LDA run on TlAuCdS2 in P2/c, monoclinic finished: lowest ω_opt(Γ) (< 0 if imaginary) = 32.08 cm-1
AM05 run on KAgO2 in Pmmm, -3% biaxial strain in the (001) plane finished: effective mass of electrons = 0.70 m₀